DFT results

When Ca3PBr2Cl (P4/mmm) is calculated with LC-ωPBE, the energy of mixing from Ca3PBr3 and Ca3PCl3 in the Pm-3m structure is 4.478 meV/atom.